Computed values

Within DFT (r2SCAN), oxygen interstitial near the heterointerface of an amorphous Al2O3 film on amorphous SiO2 (4.7 Å into the amorphous Al2O3 from interface 1, bonded to 2 Al + 1 O at charge +1, bonded to 3 Al at charge -2) (remark: one site in one model; shallow levels aren't counted; includes a wider rearrangement of the stack; the defect moves or rebonds away from this site; its depth differs with its charge) is found to have a thermodynamically stable charge state with E_F at the valence band maximum of amorphous Al2O3 of 0.00 e and a q(E_F = E_CBM), a-Al2O3 of -2 e.